Calculations on interstitial Ni at the Lomer edge dislocation in Si (Fd-3m) (Burgers vector 1/2⟨110⟩, line along ⟨110⟩, glide plane (001), core structure: 5/7 ring, one defect per 15.4 Å of line) with HSE06 on r²SCAN geometries (remark: the same calculation in r2SCAN missed its lab check; the crystal between the cell's cores is strongly sheared) yield a segregation energy to the dislocation with EF at VBM + 0.23 eV, sign chosen so that positive means attraction of 0.42 eV and a segregation energy to the dislocation with EF at VBM + 0.93 eV, sign chosen so that positive means attraction of 0.42 eV.

With DFT (r2SCAN), we obtain for B on C's site at the C core of the Frank partial of vacancy type in SiC (P63mc) (4H polytype, Burgers vector 1/4[0001], line along ⟨11-20⟩, fault plane (0001), lowest core structure found, one defect per 12.3 Å of line) (remark: this method missed its lab check in Si) an Eb to the dislocation (Eb > 0 attractive), EF at midgap, q_core = 0, q_bulk = -1 of 2.25 eV, an Eb to the dislocation (q = 0, Eb > 0 attractive) of 3.20 eV and an Eb to the dislocation (q = -1, Eb > 0 attractive) of 2.07 eV.